* ordered MnSe0.75S0.25 in P-43m: r²SCAN+rVV10 net magnetic moment 0.00 μB/atom
* Mn2Pd4InSn in R-3m: r²SCAN, from the Fermi surface mean plasma frequency 6.28 eV
* NaHfReH6 in F-43m: r²SCAN+rVV10 volume 8.4 Å³/atom
* Ta2P in Pnnm: DFT (r2SCAN) formation energy -0.82 eV/atom
* Hf2O in Pnnm: DFT (r2SCAN) net magnetic moment 0.00 μB/atom
* Ba3H2Cl4 in P21/m: r²SCAN+rVV10 formation energy -2.18 eV/atom
* LiSrN in P63/mmc: r²SCAN+rVV10 density 4.19 g/cm³, cohesive energy 3.35 eV/atom
* ErGaO3 in P63cm: DFT (r2SCAN) bulk modulus 184 GPa
* Y20Al19B18 in P-3m1: DFT (r2SCAN) volume 16.9 Å³/atom
* SrYO2I in Cmcm: hybrid DFT (HSE06) volume 23.3 Å³/atom
* Ca3H(BH4)2As in C2, spin polarization neglected: DFT (r2SCAN) volume 12.9 Å³/atom
* Sr2CaMgSn2 in P42/nmc: r²SCAN+rVV10 formation energy -0.73 eV/atom